DFT results

According to r²SCAN, Si substituting for N (site 2 of 5) in In3Ga2N5 [Cm] (1 in 15) has a calculated energy gap between occupied and unoccupied states of 0.000 eV.
At the rMS-RPBEl level, trigonal In2GaPAs2 [No. 156] shows a calculated energy gap between occupied and unoccupied states of 0.017 eV.
According to PBEsol, monoclinic GaPb15S8Te8 [No. 8] has a calculated energy gap between occupied and unoccupied states of 0.000 eV.
At the PBEsol level, neutral interstitial hydrogen (H(i)) in monoclinic CdSn5Te6 [No. 12] (36-atom cell) shows a calculated energy gap between occupied and unoccupied states of 0.000 eV.
According to r²SCAN+rVV10, Bi8Te3 [C2/m] has a calculated energy gap between occupied and unoccupied states of 0.043 eV.
At the PBEsol level, neutral interstitial hydrogen (H(i)) in triclinic In7P5Sb2 [No. 1] (28-atom cell) shows a calculated energy gap between occupied and unoccupied states of 0.000 eV.
At the HSE06 level, Al substituting for Zn (site 2 of 6) in MgZn6O7 [R3m] (16.7% Al) shows a calculated energy gap between occupied and unoccupied states of 0.000 eV.
At the PBEsol level, a neutral chlorine vacancy defect (Vac(Cl)) in tetragonal Cs2SnCl2I2 [No. 139] (35-atom cell) shows a calculated energy gap between occupied and unoccupied states of 0.000 eV.
According to optB88-vdW, Fe substituting for Sn (7-fold site) in Ru3Sn7 [Im-3m] (1 in 28) (remark: doubtful: the moment doesn't fit the electron count, so bands are partly filled on this k-mesh) has a calculated energy gap between occupied and unoccupied states of 0.000 eV.
According to PBEsol, a neutral selenium vacancy defect (Vac(Se)) in tetragonal K5CoSeO2 [No. 123] (36-atom cell) has a calculated energy gap between occupied and unoccupied states of 0.101 eV.
According to HSE06, neutral interstitial niobium (Nb(i)) in rhombohedral Rb3NbSe3Te [No. 160] (32-atom cell) has a calculated energy gap between occupied and unoccupied states of 0.951 eV, a total magnetization of the cell of 1 μB and a maximum local spin moment of 1.101 μB.
According to HSE06, antimony substituting for selenium (Sb(Se)) (site 2 of 2) in a sheet of Mo4S5Se2Te (1 in 8) has a calculated energy gap between occupied and unoccupied states of 0.610 eV, a total magnetization of the cell of 1 μB and a maximum local spin moment of 0.260 μB.
At the HSEsol level, Rh substituting for Ir in Rb3IrO4 [I4/mmm] (1 in 4) shows a calculated energy gap between occupied and unoccupied states of 1.048 eV, a total magnetization of the cell of 8 μB and a maximum local spin moment of 0.835 μB.
According to HSE06, chlorine substituting for sulfur (Cl(S)) in stannite Cu2ZnGeS4 (5% Cl) has a calculated energy gap between occupied and unoccupied states of 0.959 eV, a total magnetization of the cell of 1 μB and a maximum local spin moment of 0.227 μB.
According to r²SCAN+D3(BJ), monoclinic HfSTe [No. 11] has a calculated energy gap between occupied and unoccupied states of 0.039 eV.
At the HSE06 level, P substituting for Se (site 2 of 4) in Cd3SSe2 [P3m1] (8.33% P) shows a calculated energy gap between occupied and unoccupied states of 0.000 eV.
According to r²SCAN, tellurium substituting for selenium (Te(Se)) in orthorhombic Cd2OSe [No. 62] (25% Te) has a calculated energy gap between occupied and unoccupied states of 0.000 eV.
At the r²SCAN level, selenium substituting for bromine (Se(Br)) (4-fold site) in orthorhombic CsBr3 [No. 62] (1 in 24) shows a calculated energy gap between occupied and unoccupied states of 0.803 eV.
According to HSE06, Si substituting for Sb in NaGeSb [P63mc] (1 in 8) has a calculated energy gap between occupied and unoccupied states of 0.000 eV.
According to HSE06, As substituting for Se (site 1 of 2) in Hg4SSe3 [Pmm2] (1 in 12) has a calculated energy gap between occupied and unoccupied states of 0.000 eV.
At the PBEsol level, Mg substituting for Li (site 1 of 3) in Li3NpO4 [Fmmm] (1 in 12) shows a calculated energy gap between occupied and unoccupied states of 0.000 eV.
At the SOGGA11 level, a neutral Mo vacancy in Ni2Mo3O8 [P63mc] (26-atom cell) shows a calculated energy gap between occupied and unoccupied states of 0.046 eV.
According to PBEsol, a neutral phosphorus vacancy defect (Vac(P)) (site 1 of 3) in triclinic Ga7P3AsSb3 [No. 1] (42-atom cell) (remark: doubtful: it relaxed to a cell whose proportions differ from the given one's by over 8%) has a calculated energy gap between occupied and unoccupied states of 0.000 eV.
At the r²SCAN+rVV10 level, Si substituting for N (site 2 of 4) in Y6ScGaN8 [R-3m] (1 in 24) shows a calculated energy gap between occupied and unoccupied states of 0.000 eV.